c-indium oxide, pair made of a Ge dopant on an In site and a N dopant on an O site (Ge(In)–N(O)), charge +1, spin 1/2, on the In site with 6 O at a mean 2.18 Å, about C1 symmetry, nucleus: In with 5 O at 2.14 to 2.22 Å and 1 N at 2.21 Å, 2.21 Å from the atom with the most spin by PBEsol on HSE06 geometries (remark: this charge is never the stable one; the isotropic part lacks core polarization) → ¹¹⁵In isotropic hyperfine constant -161 MHz, axial component of the ¹¹⁵In hyperfine tensor, (A∥ − a_iso)/2 -0.65 MHz
IGZO (InGaZnO₄) [P2/m], pair made of a Sn dopant on a Ga site and the Zn vacancy (Sn(Ga)–V(Zn)), Ga and Zn ordered in rows, charge 0, spin 1/2, about C1 symmetry, nucleus: In with 6 O at 2.13 to 2.22 Å, 2.22 Å from the atom with the most spin, the higher in isotropic coupling's size of 2 such by DD-PBE0 on HSE06 geometries (remark: this charge is never the stable one; the isotropic part lacks core polarization) → ¹¹⁵In isotropic hyperfine constant -177 MHz, axial component of the ¹¹⁵In hyperfine tensor, (A∥ − a_iso)/2 1.64 MHz